{"formula": "Nb2VSnO8", "sg": "Imm2, no. 44", "xc": "HSEsol", "total magnetic moment per atom [Bohr magnetons per atom]": 0.24}
{"formula": "CuCdSn2O6", "sg": "R3, no. 146", "xc": "PBE", "remark": "doubtful: a missing or small moment may come from starting with too little spin, or none", "total magnetic moment per atom [Bohr magnetons per atom]": 0.00}
{"formula": "Pt2Ni3", "sg": "C2/m", "case": "(001) surface, 8.4 Å film", "xc": "PBE", "total magnetic moment per atom [Bohr magnetons per atom]": 0.61}
{"formula": "Mn2CoAu(1 1 0) surface", "sg": "P4/mmm, no. 123", "case": "8.4 Å thin film", "xc": "PBE", "remark": "not the ground state", "total magnetic moment per atom [Bohr magnetons per atom]": 2.26}
{"formula": "CoC2N2S2", "sg": "C2/m", "xc": "r²SCANh", "total magnetic moment per atom [Bohr magnetons per atom]": 0.14}
{"formula": "PdNi(11-20) surface", "sg": "R-3m, no. 166", "case": "5.3 Å thin film", "xc": "PBE", "total magnetic moment per atom [Bohr magnetons per atom]": 0.57}
{"formula": "NaCrS2(11-20) surface", "sg": "P-3m1, no. 164", "case": "7.0 Å thin film", "xc": "PBEsol", "total magnetic moment per atom [Bohr magnetons per atom]": 0.75}
{"formula": "CsCuCl2Br", "sg": "Cmcm", "case": "(100) surface, 7.2 Å film", "xc": "PBEsol", "total magnetic moment per atom [Bohr magnetons per atom]": 0.20}